Calculated properties

r²SCAN predicts that orthorhombic FeNi₂Zn in Cmmm has a ⟨ε2^inter⟩ (800–2500 nm) of 28. r2SCAN+rVV10 gives trigonal Sc₂PBr₂ in P3̄m1 an unscreened Drude plasma frequency ħω_p of 3.27 eV, a lowest of the three principal unscreened plasma energies of 0.51 eV, a position of the lowest plasmon resonance of 1.48 eV, an interband absorption edge of 1.77 eV, a transparency bandwidth above the plasmon resonance of 0.29 eV and a solar-weighted absorptance of an optically thick sample of 64 %. r2SCAN+rVV10 predicts that InSbS in Cm has a mh at 9° to the (001) plane normal of 0.24 m_e, a hole effective mass along the b axis of 0.70 m_e and a hole effective mass mh* at 9° from [100] of 3.1 m_e. r²SCAN gives cubic Co₂FeSi in Fm3̄m an imaginary part of the dielectric constant due to interband transitions at 3 eV of 11 and an imaginary part of the dielectric constant due to interband transitions at 5 eV of 6.2. HSE gives orthorhombic Mg₁₄CoFeO₁₆ in Pmmm a largest magnitude of the magnetisation integrated over one Fe-centred atomic sphere of 3.43 μ_B and a largest magnitude of the magnetisation integrated over one Co-centred atomic sphere of 2.58 μ_B. r²SCAN predicts that cubic Ce₃Ni₆Si₂ in Im3̄m has an intraband plasma frequency of 1.28 eV, a Fermi velocity vF (rms) of 0.99 ×10⁵ m/s, a resistivity–mean free path product (ρλ) of 33.5 ×10⁻¹⁶ Ω m² and a transport spin polarization Pt of 80 %. r²SCAN gives tetragonal Mn₂TiGa in P4/mmm an imaginary part of the dielectric constant due to interband transitions at 0.5 eV of 54, an imaginary part of the dielectric constant due to interband transitions at 0.75 eV of 50, an imaginary part of the dielectric constant due to interband transitions at 1 eV of 39, an imaginary part of the dielectric constant due to interband transitions at 1.25 eV of 34, an imaginary part of the dielectric constant due to interband transitions at 1.5 eV of 28 and an imaginary part of the dielectric constant due to interband transitions at 2 eV of 23. r²SCAN predicts that La2PtZn5 in Cmcm has a theoretical Eg of 0.00 eV. r²SCAN gives tetragonal Fe₄Ni₄Rh₅ in I4/m a μ_Fe of 3.27 μ_B and a μ_Ni of 0.86 μ_B. r²SCAN gives Y3Pd4Sn in Pm a V/N of 21.1 Å³/atom. r2SCAN shifted to the HSE06 gap gives monoclinic RbCu₃S₂ in C2/m a theoretical optical absorption onset relative to Eg of 0.13 eV, an E_onset (direct absorption, α = 10/μm) of 2.84 eV, a coefficient of direct absorption for 589 nm light of 2.7 per μm and an ideal solar conversion efficiency of a 0.5 micron thick PV cell without phonon-assisted absorption of 25.8 %. r2SCAN+rVV10 gives monoclinic C₅H₈N₂ in P2₁/c a dNN(C–H) of 1.08 Å and a dNN(C–N) of 1.33 Å. r²SCAN gives BaSrNi4Ge2 in P-6m2 a reflectance (λ = 450 nm) of 46 %, a reflectance (λ = 550 nm) of 44 %, a reflectance (λ = 633 nm) of 45 % and a reflectance (λ = 650 nm) of 48 %. r2SCAN+rVV10 predicts that triclinic C₁₀H₁₈O₄ in P1̄ has a bulk-to-shear modulus ratio of 2.23, a longitudinal wave velocity of 4.11 km/s, a shear-wave speed cs of 2.18 km/s, an average sound velocity of 2.44 km/s, a Debye temperature of 363 K and a lower limit of lattice thermal conductivity of 1.2 W/(m K). r2SCAN+U+rVV10 predicts that hexagonal FrVBr₃ in P6₃/mmc has a largest on-site spin moment (sphere-integrated) of 2.55 μ_B and a ΔE (lowest non-altermagnetic order minus lowest altermagnetic order) of -0.5 meV per magnetic atom. r²SCAN predicts that cubic TiTaFeIr in F4̄3m has a CIELAB lightness L* of 77, an a* coordinate in CIELAB color space of 3, a CIELAB b* of 1 and a chroma in the CIE L*a*b* colour space of 3. r²SCAN gives Ti6NbIr5 in Cmmm a volume-normalized absorption cross section of a small nanosphere in water (400–700 nm) of 11 μm²/μm³ and a volume-normalized absorption cross section of a small nanosphere in water (700–1350 nm) of 3.3 μm²/μm³. r²SCAN predicts that Sr2Ga3Al in Fmmm has a reflectance (λ = 450 nm) of 38 %, a reflectance (λ = 550 nm) of 37 %, a reflectance (λ = 633 nm) of 53 % and a reflectance (λ = 650 nm) of 53 %. r2SCAN+rVV10 shifted to the HSE06 gap predicts that triclinic C₁₃H₈Cl₂N₆O₂ in P1̄ has a n(0) of 1.89, an ε∞ of 3.57, a refractive index at 589 nm of 2.01, a long-wavelength birefringence of 0.491, an optical anisotropy Δn (589 nm) of 0.606 and an E_onset (direct absorption, α = 1/μm) of 2.69 eV. r²SCAN gives monoclinic CaAgP in P2₁/m an average partial charge on calcium by Bader partitioning of 1.41 e, an average partial charge on silver by Bader partitioning of -0.07 e and an average partial charge on phosphorus by Bader partitioning of -1.34 e. r2SCAN+rVV10 predicts that rhombohedral Ba₃P in R3̄m has a formation energy of -0.75 eV/atom. r²SCAN predicts that orthorhombic Sr₂Ir₃In₅ in Cmc2₁ has a formation energy of -0.40 eV/atom. r²SCAN predicts that hexagonal Ta₃VSe₆ in P6₃22 has a N(EF) of 0.14 per eV per atom. r²SCAN predicts that orthorhombic Nb₆PdSn in Cmmm has a N(EF) of 0.87 per eV per atom.